DFT results

r2SCAN on HSE06 geometries predicts that a nickel dopant on a hafnium site (NiHf) in hafnon (hafnium silicate) (charge -2, spin 1, about C2v symmetry, nucleus: Ni with 6 O at 2.07 to 2.20 Å, part of the defect and with the most spin) (remark: not checked against measurements) has a CQ(⁶¹Ni) of -13.5 MHz.